formula; symmetry; case; functional; remark; result
stannite Cu2CdSiTe4; -; Co_Cu center, 1 out of 8; DFT-PBEsol; -; "M_tot per cell 2 Bohr magnetons; largest on-site spin moment 1.482 Bohr magnetons"
RbLi2YCl6; R-3; neutral Y interstitial, 40-atom cell; DFT-HSE06; -; "calculated maximum gap around the Fermi energy 4.943 eV; calculated electronic gap between occupied and empty levels 1.044 eV; M_tot per cell 1 Bohr magnetons; largest on-site spin moment 0.228 Bohr magnetons"
BaAlGaO4; P63; -; DFT-r2SCAN; -; calculated VBM–CBM gap 4.18 eV
Mg3Ga13; Amm2; -; WC; -; DOS near EF (about ±0.4 eV) 0.365 states/eV per atom
In5Ga3N8; Pm; P substituting for N (site 7 of 8), 1 in 16; DFT-PBEsol; -; calculated electronic gap between occupied and empty levels 0.000 eV
Mg3V2O8; Cmce; In_Mg center (site 2 of 2), 1 out of 6; DFT-r2SCAN; -; "M_tot per cell 1 Bohr magnetons; largest on-site spin moment 0.368 Bohr magnetons"
KGa; Pnma; He_i× center, simulation box of 32 atoms; LC-ωPBE; doubtful; "calculated maximum gap around the Fermi energy 3.437 eV; calculated electronic gap between occupied and empty levels 3.437 eV"
WGe2; I4/mmm; Au substituting for W, 1 in 9; DFT-HSE06; -; substitutional energy 2.60 eV
NbVB; I4/mmm; (1 0 0) slab, 4.9 Å thick; r2SCAN+D3(BJ); -; calculated VBM–CBM gap 0.00 eV
BaCuGe3; I4mm; (1 0 0) slab, 9.0 Å thick; PBEsol+SOC; -; workfunction 3.57 eV
AgZn5; P-62m; -; DFT-r2SCAN; -; DOS near EF (about ±0.4 eV) 0.177 states/eV per atom
Sr2NiAuN; P4/mmm; -; r2SCAN+SOC; -; DOS near EF (about ±0.4 eV) 0.498 states/eV per atom